Calculated properties

| compound | symmetry | system | theory | remark | substitutional energy [eV] |
|---|---|---|---|---|---|
| Pt | Fm-3m | Fe substituting for Pt, 1 in 27 | rev-vdW-DF2 | doubtful: it includes the strain energy of another functional's geometry | -0.85 |